First-principles data

Q: What does r2SCAN give for monoclinic Sc6As4TeS (C2/m, no. 12) (ε_[001] = +2%, uniaxial)?
A: The density of states within about 0.4 eV of the Fermi level is 0.353 states/eV per atom, the energy relative to the unstrained cell is 3.548 meV/atom and the uniaxial stress, positive in tension is 2.715 GPa.

Task: estimate the r2SCAN result for Na2Sn3GeTe6 (C2/m) (on the lattice of Ag2Sn3GeTe6).
Answer: density of states within about 0.4 eV of the Fermi level 0.354 states/eV per atom

Task: estimate the HSE06 result for Au7In2Ga2 (C2/m) (-1% biaxial strain in the (001) plane).
Answer: density of states within about 0.4 eV of the Fermi level 0.252 states/eV per atom, energy relative to the unstrained cell 1.413 meV/atom and mean in-plane stress, positive in tension -1.001 GPa

Task: estimate the r2SCAN result for trigonal ordered Hf0.75Ti0.25Pd3 (P-3m1, no. 164).
Answer: density of states within about 0.4 eV of the Fermi level 0.224 states/eV per atom

Q: What does M11-L give for TaTiW2 (P42/mmc)?
A: The density of states within about 0.4 eV of the Fermi level is 1.178 states/eV per atom.

Task: estimate the PBEsol result for tetragonal AlNi12As3 (P4/mmm, no. 123).
Answer: density of states within about 0.4 eV of the Fermi level 0.766 states/eV per atom, shear modulus (Hill average) 85.29 GPa, Young's modulus (Hill average) 225.3 GPa, elastic constant C11 301.8 GPa, elastic constant C12 163.5 GPa and elastic constant C13 165.6 GPa

Task: estimate the r2SCAN result for trigonal Ga4N2PAs (P3m1, no. 156) (P3m1 chemical order, 10% hetero-pairs).
Answer: density of states within about 0.4 eV of the Fermi level 0.057 states/eV per atom and energy relative to the P3m1 order with 40% unlike pairs -23.90 meV/atom

Task: estimate the LDA result for monoclinic Sn3Si3C4Ge2 (Cm, no. 8) (+1.6% biaxial strain parallel to (001), zero out-of-plane strain).
Answer: density of states within about 0.4 eV of the Fermi level 0.122 states/eV per atom

Q: What does LDA give for trigonal Nb3TiS4Se4 (P3m1, no. 156)?
A: The density of states within about 0.4 eV of the Fermi level is 0.649 states/eV per atom and the largest spin moment on one atom is 0.000 μB.

Task: estimate the r2SCAN result for trigonal PtCo6Ge4 (P3m1, no. 156).
Answer: density of states within about 0.4 eV of the Fermi level 0.698 states/eV per atom, spin polarisation near the Fermi level -40.68 % and largest spin moment on one atom 1.875 μB

Task: estimate the PBEsol result for tetragonal Co12NbTaTi2 (P4/mmm, no. 123) ([100] axis strained by +1.6%, remaining dimensions unchanged).
Answer: density of states within about 0.4 eV of the Fermi level 1.288 states/eV per atom, energy relative to the unstrained cell 2.939 meV/atom and uniaxial stress, positive in tension 5.590 GPa

Q: What does r2SCAN give for monoclinic Mn4V3Ti (C2/m, no. 12) (remark: doubtful)?
A: The density of states within about 0.4 eV of the Fermi level is 0.409 states/eV per atom, the spin polarisation near the Fermi level is -41.35 % and the largest spin moment on one atom is 1.344 μB.

Task: estimate the LDA (VWN) result for orthorhombic Ga3Pt5 (Pbam, no. 55) (ε_[001] = -3%, uniaxial).
Answer: density of states within about 0.4 eV of the Fermi level 0.287 states/eV per atom

Task: estimate the MS-B86bl result for orthorhombic InCu3Sb2 (Cmcm, no. 63).
Answer: density of states within about 0.4 eV of the Fermi level 0.367 states/eV per atom

Task: estimate the AM05 result for orthorhombic NaGe6 (Cmcm, no. 63).
Answer: density of states within about 0.4 eV of the Fermi level 0.283 states/eV per atom

Q: What does PBEsol give for rhombohedral Mo2Ta3V2C7 (R3m, no. 160)?
A: The density of states within about 0.4 eV of the Fermi level is 0.487 states/eV per atom.

Q: What does SCAN give for hexagonal SnGa5Ba5 (P-6m2, no. 187) (+2.4% isotropic strain within the (0001) plane)?
A: The density of states within about 0.4 eV of the Fermi level is 0.367 states/eV per atom.

Task: estimate the HSE06+D3(BJ) result for hexagonal ordered TiSe1.5Te0.5 (P-6m2, no. 187) (constrained to the Mo2Se3Te lattice).
Answer: density of states within about 0.4 eV of the Fermi level 0.330 states/eV per atom

Q: What does r2SCAN give for P2Ir2O7 (Fd-3m)?
A: The density of states within about 0.4 eV of the Fermi level is 0.327 states/eV per atom.

Q: What does r2SCAN give for monoclinic Al3In2Sc2Sb7 (Cm, no. 8)?
A: The density of states within about 0.4 eV of the Fermi level is 0.423 states/eV per atom.

Q: What does r2SCAN give for Ag4Cu5Al3 (P3m1)?
A: The density of states within about 0.4 eV of the Fermi level is 0.253 states/eV per atom.

Task: estimate the r2SCAN result for Cr3Pd7 (C2/m) (spins ferromagnetic).
Answer: density of states within about 0.4 eV of the Fermi level 1.026 states/eV per atom, spin polarisation near the Fermi level 60.97 % and largest spin moment on one atom 3.558 μB

Task: estimate the r2SCAN result for tetragonal SnAlFe6C2 (P4/mmm, no. 123) (P4/mmm chemical order, 33% hetero-pairs).
Answer: density of states within about 0.4 eV of the Fermi level 0.692 states/eV per atom, spin polarisation near the Fermi level -44.75 %, largest spin moment on one atom 2.046 μB and energy relative to the Fm-3m order -4.507 meV/atom

Q: What does LDA give for Y10CdAg (Cmmm)?
A: The density of states within about 0.4 eV of the Fermi level is 1.499 states/eV per atom.